| Compound | System | Theory | Remark | Result |
|---|---|---|---|---|
| a-SiO2 (1.4 free OH nm⁻²) | etch step (*O)SiF3 + HCl(g) → *OH + SiClF3(g) (HCl breaking the last Si-O back bond; once the site has reacted with 2 HF), at the Si that starts bonded to F at 1.56, F at 1.57, F at 1.58 and O at 1.59 Å, whose 1.59 Å bond breaks, 1.45 nm² cell | rev-vdW-DF2//r²SCAN+rVV10 | not checked against measurements; one patch of a glass that a learned potential made; one site of one small amorphous model; the surface is metastable, as it has a lower form | adsorption energy before reaction (negative if bound) -0.23 eV; reaction energy (from the separated reactants to the separated products) 0.49 eV; reaction energy (from the separated reactants to the separated products, at the best site found) 0.35 eV; reaction energy (from the separated reactants to the adsorbed products, before desorption) 0.12 eV; desorption energy of the gaseous product 0.37 eV |
| H:Si(100)-2×1 with both atoms of every dimer singly terminated | reaction Si-H* + SiH3Me → Si-SiH2Me* + H2 (ligand exchange on a hydrogen-ended surface), 1.18 nm² cell | rev-vdW-DF2//r²SCAN+rVV10 | not checked against measurements | adsorption energy before reaction (negative if bound) -0.26 eV; reaction energy (from the separated reactants to the separated products) -0.28 eV |